Within B2GP-PLYP-D3(BJ)//ωB97X-D3(BJ), the gas-phase dissociative electron attachment e⁻ + AlMe2(acac) → AlMe(acac) + CH3⁻ (acac: acetylacetonato) (remark: not checked against measurements) is found to have a thermochemical threshold at 0 K of 3.74 eV. Within r2SCAN meta-GGA, an In atom (bonded to 5 O; 2.97 Å from the defect) at an O vacancy (charge 0; the missing O was bonded to 1 In and 2 Zn; nearest metals In at 1.2 Å, Zn at 2.3 Å, Zn at 2.4 Å, In at 3.0 Å and Zn at 3.1 Å) in amorphous In-Ga-Zn-O (In:Ga:Zn = 2:1:3) (remark: not checked against measurements; a learned potential made the glass; includes a lasting rearrangement of the glass; with the core hole its sign may differ) is found to have a ΔEB(In 1s, initial state) with respect to the pristine-film In average of 0.23 eV and an initial-state indium 1s core-electron binding energy minus that of the same atom without the defect of 0.14 eV. Within ωB97M-V//ωB97X-D3(BJ), the Br⁻ + SF2 dissociation channel of isolated SF2Br⁻ (remark: not checked against measurements) is found to have a 0 K dissociation energy of 0.82 eV. the aqueous cleavage of the Si-O bond of Si(OH)3-OSiH3 (a cluster model of SiO2) by acid hydrolysis with H3O⁺ (1 further explicit water, etchant at 1 mol/L, associative path) was studied in ωB97M-V/C-PCM//B3LYP-D4 (remark: this method missed its lab check; the change with temperature is unreliable; with so few waters the separated reactants lie too high, so the etchant seems too reactive), where its log10 of the pseudo-first-order Eyring rate constant per bond in s⁻¹ at 80 °C and 1 mol/L etchant equals 1.7 and its log10 of the pseudo-first-order Eyring rate constant per bond in s⁻¹ at 160 °C and 1 mol/L etchant equals 2.4. The F(N)-V(Ga) associate in wurtzite GaN (total magnetic moment 1 μB for q = 0 and 0 μB for q = -1) was studied in HSE06 hybrid DFT (remark: such barriers missed their lab check, and real ones can be far lower), where its electron capture barrier Eb (classical, CCD, initial charge state q = 0) equals 0.38 eV, its electron capture barrier from Marcus theory (initial charge state 0) equals 0.49 eV and its Eb (Marcus), hole capture, q = -1 equals 0.36 eV. Within r2SCAN meta-GGA, a free-standing 1.84 nm thick (111) film of Co1 Si2 in Fm-3m, #225 (18 atomic layers, Si termination top and bottom, bulk-truncated d12(Si–Co) = 0.77 Å, ordered H adatoms (8.2 nm⁻²) on the top face only, 300 K, I ∥ [10-1], site-projected within atomic spheres) is found to have a fraction of the ballistic conductance carried by layer 12 from the top (Si) of 1.9 %, a fraction of the ballistic conductance carried by layer 13 from the top (Si) of 2.1 %, a fraction of the ballistic conductance carried by layer 14 from the top (Co) of 14.4 %, a fraction of the ballistic conductance carried by layer 15 from the top (Si) of 2.0 %, a fraction of the ballistic conductance carried by layer 16 from the top (Si) of 2.3 % and a fraction of the ballistic conductance carried by layer 17 from the top (Co) of 19.1 %. free-electron capture by gas-phase CF2ICF2I with loss of neutral CF2I to form CF2I⁻ (parent molecule: tetrafluoro-1,2-diiodoethane) was studied in r2SCAN-D4//ωB97X-D3(BJ) (remark: not checked against measurements), where its thermochemical threshold at 0 K equals 0.96 eV. an P atom dissolved interstitially in amorphous Ti42C17N41 (inserted into the largest voids, then relaxed, average over sites) was studied in r2SCAN meta-GGA (remark: a learned potential made the glass), where its Bader partial charge of phosphorus at rest, not at the saddle point equals 0.29 e, its P Bader volume at the local minimum equals 17.9 Å3, its P magnetic moment at the energy minimum equals 0.0 μ_B and its nearest-neighbor distance of P in the relaxed structure equals 1.76 Å.